First-principles data

| crystal | space group | experiment | functional | unit cell dimension a [Å] |
|---|---|---|---|---|
| Heusler LiPd2Ge | Fm-3m, #225 | a = 6.01 Å (Heusler (L2_1A type), X-ray diffraction) | revPBE | 6.124 |
| Co2MnGe | Fm-3m, #225 | a = 5.745 Å (Cu2MnAl type) | DFT-HSE06 | 5.874 |